Q: What does r²SCAN + Boltzmann transport with a constant mean free path give for NaLuPd6O8 in Pm-3 (r2SCAN structure) (remark: not checked against measurements; it has a gap, or nearly one, in some functional, so may be no metal)?
A: The [ρ(B) − ρ(0)]/ρ(0) (orbital, B ⊥ J, mean of three axes, Bλ = 100 T nm) is 5.2 %, the [ρ(B) − ρ(0)]/ρ(0) (orbital, B ⊥ J, mean of three axes, Bλ = 1000 T nm) is 140 %, the orbital magnetoresistance with field parallel to current (average of three axes, B times mean free path = 100 T nm) is 2.0 % and the orbital magnetoresistance with field parallel to current (average of three axes, B times mean free path = 1000 T nm) is 23 %.

Task: estimate the rev-vdW-DF2 result for the band of the bend of OH bonded to Si (mixed with the Si-O stretch of OH bonded to Si; umbrella of SiH3 bonded to O; the 2nd highest in wavenumber of 3 such; one mode per cell) at the reacting site after the step O-H* + SiH3(NiPr2) → O-SiH3* + HNiPr2 on amorphous SiO2 with 4.1 OH per nm² (1.5 nm² cell) (remark: such values missed their lab check in r2SCAN+rVV10; one small patch, and a learned potential made the glass; the product may have lower forms).
Answer: harm. freq. 973 cm-1